{"formula": "ordered InTe0.25S0.75", "sg": "Pm", "xc": "DFT-PBE", "atomic volume [Å^3/atom]": 28.7}
{"formula": "monoclinic HfO2", "sg": "P21/c", "case": "(010) surface, 10.3 Å film", "lab value": "HfO2 (phase not stated): electron affinity = 2.7 eV", "xc": "WC", "E_vac − E_CBM [eV]": 1.70}
{"formula": "B2AsSb", "sg": "R3m", "case": "(11-20) face, 5.3 Å thin film", "xc": "RPBE", "electron work function [eV]": 5.04}
{"formula": "SrZrNi4P4", "sg": "C2/m", "xc": "DFT-PBEsol", "lattice constant a [Å]": 10.08, "unit-cell edge length b [Å]": 3.810, "c-axis lattice parameter [Å]": 7.677}
{"formula": "MnPSe3", "sg": "R-3", "case": "nanosheet, layer number N = 1", "xc": "rev-vdW-DF2", "remark": "not the ground state", "density of states within about 0.2 eV of the Fermi energy [states/eV per atom]": 0.408, "spin polarisation near the Fermi level [%]": 47.37, "maximum site-projected spin moment [Bohr magnetons]": 4.040}
{"formula": "ordered SnS0.5Se1.5", "sg": "Cm", "case": "nanosheet, layer number N = 1", "xc": "r2SCAN+D3(BJ)", "calculated smallest direct gap [eV]": 1.274}
{"formula": "TaNi3", "sg": "Pmmn", "case": "(1 0 0) face, 6.4 Å thin film", "xc": "DFT-r2SCAN", "electron work function [eV]": 4.83}
{"formula": "Ni2B", "sg": "I4/mcm", "xc": "DFT-PBE", "density of states within about 0.4 eV of the Fermi energy [states/eV per atom]": 0.640}
{"formula": "ordered V6Cd0.5Hg0.5Ge", "sg": "Fm-3", "xc": "PET-OMAD-S (machine-learned potential)", "ΔHf [eV atom⁻¹]": -0.07}
{"formula": "BaClBr", "sg": "P4/nmm", "case": "(100) surface, 4.9 Å film", "xc": "rev-vdW-DF2", "remark": "doubtful: it includes the strain energy of another functional's geometry", "surface energy per unit area [J/m^2]": 0.23}
{"formula": "Ti4C3N", "sg": "R-3m", "case": "(11-20) surface, 7.6 Å film", "xc": "DFT-PBEsol", "electron work function [eV]": 3.91}
{"formula": "gamma-Y2Si2O7", "sg": "P2_1/c", "case": "(0 1 0) face, 16.2 Å thin film", "xc": "DFT (LDA)", "calculated electronic band gap [eV]": 4.06}
{"formula": "PbCdSnTe3", "sg": "P3m1", "case": "(11-20) face, 6.6 Å thin film", "xc": "DFT-r2SCAN", "remark": "doubtful: the cell's symmetry or starting geometry may have kept it from a lower structure", "ionization potential (IP) [eV]": 4.89}
{"formula": "BaNCSCl", "sg": "P2_1/m", "case": "(0 1 0) face, 7.0 Å thin film", "xc": "DFT-PBE", "surface energy per unit area [J/m^2]": 0.26}
{"formula": "SnSb2Se2Te2", "sg": "R3m", "xc": "PET-OMat-S+D3(BJ) (machine-learned potential)", "arithmetic mean of the Voigt and Reuss shear moduli [GPa]": 15.64, "Young's modulus (Voigt–Reuss–Hill average) [GPa]": 41.11, "single-crystal elastic constant C11 [GPa]": 66.76, "single-crystal elastic constant C12 [GPa]": 25.35, "single-crystal elastic constant C13 [GPa]": 30.24, "single-crystal elastic constant C33 [GPa]": 38.26}
{"formula": "ordered AlP0.5As0.5", "sg": "R3m", "case": "zinc-on-aluminum substitution (next to 4 As), substituted fraction x = 1/16", "xc": "revPBE+D3(BJ)", "remark": "doubtful: it includes the strain energy of another functional's geometry", "substitution energy E_sub [eV]": 1.48}